According to PBE+U, CsNiSiO4 (P31c) has a magnetic moment of 0.00 Bohr magnetons per atom.